DFT results

[scalar-relativistic PBE0] Na + Rb system (two neutral atoms in free space), lowest-lying state found, measured from the free-atom dissociation limit (remark: not checked against measurements): interaction energy (1.8 Å apart) = 5.108 eV, interaction energy (2 Å apart) = 2.667 eV, interaction energy (2.2 Å apart) = 1.398 eV, interaction energy (2.4 Å apart) = 0.667 eV, interaction energy (2.6 Å apart) = 0.200 eV, interaction energy (2.8 Å apart) = -0.117 eV
[HSE06 + Boltzmann transport with a constant mean free path] BaAu2Sn2 [P4/nmm], r2SCAN structure (remark: the same calculation in r2SCAN missed its lab check; so anisotropic that a polycrystal's value can lie far from the mean): apparent carrier density from the size of the mean Hall coefficient at 295 K = 3.01 ×10²² cm⁻³, Hall mobility at 295 K per nm of mean free path = 1.30 cm²/(V s)
[r2SCAN+rVV10] hydroxylated monoclinic ZrO2(001), with 7.5 bridging OH per nm², etch step *Zr + *OH + HBr(g) → *Zr-Br + H2O(g) (HBr turning OH into H2O), 1.07 nm² surface cell (remark: not checked against measurements; no saddle was found): activation barrier (from the start of the path) = 0.00 eV, overall barrier (largest rise from any state to a later one, desorption included) = 1.28 eV
[ωB97M-V//ωB97X-D3(BJ)] gas-phase dissociative electron attachment e⁻ + SiMe2(NHtBu) → SiMe2 + NHtBu⁻ (remark: not checked against measurements): thermochemical threshold energy at 0 K = 2.32 eV
[HSE06] β-Ga2O3 [C2/m], Mg on Ga's site next to interstitial H, charge +1, spin 1/2, on the Ga site with 6 O at a mean 2.00 Å, about C1 symmetry, nucleus: Ga with 4 O at 1.80 to 1.92 Å, 1.92 Å from the atom with the most spin (remark: the isotropic part lacks core polarization): isotropic ⁶⁹Ga hyperfine coupling a = -76.2 MHz, axial ⁶⁹Ga hyperfine coupling b (A∥ = a + 2b) = 2.18 MHz
[r2SCAN on HSE06 geometries] m-HfO2, interstitial B atom (B_i), charge +2, spin 1/2, about C1 symmetry, nucleus: O with 1 B at 1.48 Å and 3 Hf at 2.20 to 2.26 Å, 1.48 Å from the atom with the most spin (remark: this charge is never the stable one; in a test radical the isotropic part was over 25% off the all-electron value): isotropic ¹⁷O hyperfine coupling a = -20.4 MHz, axial ¹⁷O hyperfine coupling b (A∥ = a + 2b) = -6.06 MHz
[RPBE] TiN, diffusion of Ti-site W via Ti vacancies, path: the lowest for long-range travel (remark: a rival form or path lies close; not checked against measurements): migration volume (positive if pressure raises the barrier) = 8.8 Å³, slope of the migration barrier with tensile biaxial strain in the (001) plane (minimum over orientations) = -358 meV/%, slope of the migration barrier with tensile biaxial strain in the (001) plane (maximum over orientations) = -153 meV/%, slope of the migration barrier with tensile strain under uniaxial stress along [100] (minimum over orientations) = -146 meV/%, slope of the migration barrier with tensile strain under uniaxial stress along [100] (maximum over orientations) = 21 meV/%
[B3LYP-D4/C-PCM] aqueous-phase Y–O bond scission by HF + H3O⁺ in the Y2O3 model cluster Y(OH)2(H2O)-OY(OH)2(H2O), explicit solvation by 3 extra waters, 1 molar etchant in preassociated form, bond from metal to entering group formed first (remark: this method missed its lab check; rough, as its top isn't a saddle; the metal has fewer neighbors than in many solids, so may react far more easily than its film; the metal may hold too few waters; ωB97M-V's barriers on metals are below measured ones; forms with a further bridge, which can be much lower, were left out): Gibbs energy rise at 25 °C (between the two points that set ωB97M-V's barrier) = 23.3 kJ/mol
[r2SCAN-D4//ωB97X-D3(BJ)] gas-phase dissociative ionization e⁻ + GaBr3(py) → GaBr3 + pyridine⁺ + 2 e⁻, py: pyridine (remark: not checked against measurements): thermochemical threshold energy at 0 K = 10.23 eV
[r2SCAN on rescaled PBEsol geometries] CoAl [Pm-3m], free-standing 0.96 nm diameter [100] nanowire, 18 atoms per repeat, as Al9Co9, 300 K, current along the wire (remark: not checked against measurements): ballistic conductance (Fermi level shifted by -0.2 eV) = 6.49 G₀, ballistic conductance (Fermi level shifted by -0.1 eV) = 6.71 G₀, ballistic conductance (Fermi level shifted by +0.1 eV) = 7.06 G₀, ballistic conductance (Fermi level shifted by +0.2 eV) = 6.97 G₀
[r2SCAN-D4//ωB97X-D3(BJ)] the gas-phase dissociation AlHMeCl → AlMeCl + H (remark: not checked against measurements): bond dissociation energy at 0 K = 3.40 eV
[r²SCAN] amorphous 1:4:1 indium-gallium-zinc oxide, O atom (bonded to 3 Ga; 3.18 Å from the defect) at an O vacancy (charge 0; the missing O was bonded to 3 Ga; nearest metals Ga at 1.4 Å, Ga at 1.6 Å, Ga at 2.1 Å, Ga at 2.8 Å and Ga at 3.4 Å) (remark: not checked against measurements; a learned potential made the glass; with the core hole its sign may differ): initial-state O 1s binding-energy shift (relative to its element's mean in the defect-free film) = 0.20 eV, initial-state O 1s binding-energy shift (relative to the same atom without the defect) = 0.15 eV
[ωB97M-V//ωB97X-D3(BJ)] dissociative (e,2e) reaction of gas-phase GeH2F2 leading to neutral GeHF2 and the H⁺ ion (remark: not checked against measurements): thermochemical threshold energy at 0 K = 16.94 eV
[r²SCAN] low-density non-crystalline InGaZnO4 (mass density 5.53 g/cm³), O atom (bonded to 1 In, 1 Ga and 1 Zn; to 1 In, 1 Ga and 2 Zn without the defect; 2.85 Å from the defect) at an O vacancy holding one H (charge -1; as H on metal; the missing O was bonded to 1 In and 2 Zn; nearest metals Zn at 1.2 Å, In at 1.9 Å, Zn at 2.1 Å, Ga at 3.1 Å and Zn at 3.7 Å) (remark: such values missed their lab check; a learned potential made the glass; metals trap two of the electrons, and in HSE06 such forms are almost never as stable as charge +1; includes a lasting rearrangement of the glass): quadrupole coupling C_Q of ¹⁷O = 3.88 MHz, field-gradient asymmetry η = 0.86
[r2SCAN-D4//ωB97X-D3(BJ)] gas-phase dissociation W(NtBu)(NMe2) → W(NMe2) + NtBu (remark: not checked against measurements; a ground state's spin is unsure): bond dissociation energy at 0 K = 5.54 eV
[RPBE//rev-vdW-DF2] CH2CHCH adsorbate on Ru(0001) (remark: the same calculation in rev-vdW-DF2 missed its lab check): formation energy (against CH4(g) and H2(g)) = 3.26 eV
[r2SCAN with a full core hole] amorphous 3:1:2 indium-gallium-zinc oxide, O atom (of a hydroxyl; neighbours In at 2.21 Å (which has 6 O), In at 2.21 Å (5 O), In at 2.21 Å (6 O); H at 0.999 Å; 1.0 Å from the defect) at interstitial H (charge +1; as a hydroxyl; nearest metals Ga at 2.4 Å, In at 2.6 Å, In at 2.6 Å, Zn at 2.7 Å and In at 2.8 Å), broadening = 1 eV, energy calibrated to expt. ZnO peak (remark: such values missed their lab check; a learned potential made the glass): onset of the O K-edge absorption (where the cross-section reaches 0.25 Mb) = 533.26 eV, centroid of the O K-edge absorption (over 528 to 548 eV) = 539.51 eV, peak energy of the O K-edge absorption (1st of 2 peaks) = 535.2 eV, peak energy of the O K-edge absorption (2nd of 2 peaks) = 539.5 eV
[ωB97X-D3(BJ)] gaseous SiH3(CH2Ph)⁺, doublet, cation of: (benzyl)silane: zero-point energy = 3.921 eV
[r2SCAN+rVV10] methylated amorphous SiO2 with 2.8 Si-CH3/nm² and 1.4 OH/nm² (model of SiOCH), reaction PH3 → PH2* + H* (with the H going to the surface's O, opening one of the surface's Si-O bonds), 1.45 nm² supercell (remark: one patch of a glass that a learned potential made; the slab may have a lower form): H-O distance at the transition state (a bond that the reaction forms) = 1.05 Å, P-Si distance at the transition state (a bond that the reaction forms) = 2.70 Å, P-H distance at the transition state (a bond that the reaction breaks) = 1.93 Å, O-Si distance at the transition state (a bond that the reaction breaks) = 1.87 Å, lower bound on the transition state's imaginary frequency = 256 cm-1
[RPBE//rev-vdW-DF2] reaction C2H6* → 2 CH3* on Si-terminated hexagonal MoSi2(10-11) (remark: only an estimate, as no saddle converged; the reactant is unbound in this method, so this means little): activation barrier from the adsorbed reactant = 2.46 eV
[r2SCAN-D4/SMD//B3LYP-D4] the aqueous cleavage of the Si-N bond of Si(NHSiH3)2(OH)-NHSiH3 (a cluster model of silicon nitride) by water (helped by ethylenediamine), 3 further explicit waters, etchant at 1 mol/L, associative path (remark: this method missed its lab check; ωB97M-V's Si-N barriers are far below those from measured etch rates): Gibbs energy barrier at 25 °C (largest rise from the reactants or any minimum reached first) = 60.0 kJ/mol, log10 of the Eyring rate per bond in s⁻¹ (25 °C, 1 mol/L of etchant) = 2.3
[ωB97X-D3(BJ)] gaseous In(CH2tBu)Cl2⁻, doublet, anion of: dichloro(neopentyl)indium: zero-point energy = 4.111 eV
[LAK on r2SCAN geometries] amorphous In-Zn oxide (In:Zn = 1:1), In atom (bonded to 6 O at 2.06 to 2.23 Å), defect-free, quenched sample 1 (remark: such values missed their lab check, which had only other elements; a learned potential made the glass): quadrupole coupling C_Q of ¹¹⁵In = 147 MHz
[r2SCAN+rVV10//rev-vdW-DF2] cyclo[C(CHCH3)CHCHCHCHCH]* + O* → cyclo[C(CHCH2)CHCHCHCHCH]* + OH* on Mo(110) (remark: not checked against measurements): reaction energy (each species adsorbed separately) = 0.41 eV